Simulation summary

PET-OMAD-S (machine-learned potential) run on Ga5Al2N7 (space group Imm2), Imm2 chemical order, 48% hetero-pairs finished: total energy with respect to the Imm2 configuration with 29% unlike-atom pairs = -2.455 meV atom⁻¹
rSCAN run on A15 V3Si, sheared by +2.25% between the [110] and [001] axes finished: electronic density of states near the Fermi level (within about 0.2 eV) = 1.427 states/eV per atom
DFT-PBEsol run on Mn6CN2 (space group P-31m) finished: isotropic shear modulus μ (Hill approximation) = 109.8 GPa, Hill Young's modulus EH = 287.3 GPa, C11 = 371.1 GPa, C12 = 177.3 GPa, C13 = 187.0 GPa, C33 = 400.6 GPa
DFT-r2SCAN run on Ti4Ru2Fe4Ir2Zn3Ga (space group Fmm2) (remark: doubtful) finished: cell parameter a = 8.439 Å, b-axis lattice constant = 8.527 Å, unit-cell edge length c = 12.14 Å, volumetric mass density = 9.635 g/cm3, average nearest-neighbor distance = 2.578 Å, minimum first-shell coordination distance d_min of Fe = 2.533 Å
rev-vdW-DF2 run on HfZrMoSe6 (space group P312) finished: average volume per atom = 23 Å3/atom
DFT-r2SCAN run on Cr4Ga (space group I4/m) (remark: doubtful: the reference from which the result counts may be unsound) finished: formation energy from the elements = 0.2 eV/atom
rVV10 run on Ga2P2Se3Te3 (space group P2/m) finished: formation energy from the elements = 0.0 eV/atom
DFT-PBEsol run on SnSi7C8 (space group R3m), +2% equibiaxial strain in (0001), other strain components zero finished: average electron effective mass = 0.55 mₑ